Simulation summary

GaSe (space group P-6m2), O on Se's site, site 2i at 2/3 1/3 0.15, in the growth that favours it most
functional: r2SCAN+rVV10 with HSE06 band edges
formation energy (EF = Eg/2): 0.93 eV

C15H18N2O2S (space group P-1), missing H atom (V_H), 2i site, fractional coordinates 0.38, 0.48, 0.26, in equilibrium with the competing phases the host would decompose into
functional: r2SCAN+rVV10 with HSE06 band edges
formation energy (EF = Eg/2): 1.36 eV

andalusite (Al2SiO5), Al-on-Si antisite defect (Al_Si), growth conditions giving the lowest defect formation energy
functional: r2SCAN with HSE06 band edges
formation energy (EF = Eg/2): 0.05 eV

ordered Ga0.75Al0.25P (space group I-42m), missing Al atom (V_Al), growth conditions giving the lowest defect formation energy
functional: r2SCAN with HSE06 band edges
remark: further charges may be stable
formation energy (EF = Eg/2): 3.19 eV

maricite-type VMgAgO4, missing Ag atom (Va_Ag), assuming phase equilibrium with the bulk decomposition products
functional: r2SCAN with HSE06 band edges
remark: further charges may be stable
formation energy (EF = Eg/2): -0.09 eV

half-Heusler yttrium platinum antimonide, missing Sb atom (V_Sb), growth conditions giving the lowest defect formation energy
functional: r2SCAN with HSE06 band edges
remark: further charges may be stable
formation energy (EF = Eg/2): 2.88 eV

YScO3 (space group Ibca), O vacancy, site 16f at 0.12 0.11 0.16, in the growth that favours it most
functional: r2SCAN with HSE06 band edges
remark: further charges may be stable
formation energy (EF = Eg/2): -1.30 eV

ZnCu2SiTe3S (space group Cm), F replacing Te (F_Te), at (0.62, 0, 0.21) on Wyckoff site 2a, growth optimized to form this defect
functional: r2SCAN with HSE06 band edges
formation energy (EF = Eg/2): 1.56 eV